DFT results

ScMg₃Cu₈ (space group P3m1, #156) by r2SCAN → nearest neighbours (Cu–Cu) 2.43 Å, nearest neighbours (Mg–Cu) 2.83 Å, nearest neighbours (Sc–Cu) 2.89 Å
Zr₂CoCuGe₂ (space group P3m1, #156) by r2SCAN → nearest neighbours (Cu–Ge) 2.44 Å, nearest neighbours (Co–Ge) 2.45 Å, nearest neighbours (Zr–Co) 2.58 Å, nearest neighbours (Zr–Cu) 2.69 Å